compound, symmetry, method, result, experiment
LiClO3, Pmn21, DFT (r2SCAN), density 2.36 g/cm³; energy above competing phases 142 meV/atom; cohesive energy 2.98 eV/atom, LiClO3 (phase not stated): density = 2.631 g/cm³ (293 K)
tin hexaselenohypodiphosphate, C2/m, optB86b-vdW, density 4.58 g/cm³; energy above competing phases 51 meV/atom, Sn2P2Se6 (phase not stated): density = 5.11 g/cm³ (monoclinic)
YZnSn, P63/mmc, DFT (r2SCAN), density 6.53 g/cm³; energy above competing phases -63 meV/atom; cohesive energy 3.64 eV/atom; states at Fermi level 0.15 per eV per atom, -
K4Nb3O8(OH)2, Amm2, DFT (r2SCAN), density 4.27 g/cm³; energy above competing phases 18 meV/atom; cohesive energy 5.34 eV/atom; states at Fermi level 0.16 per eV per atom, -